CsKHfTe3 in Cmcm / PBE / formation energy -0.94 eV per atom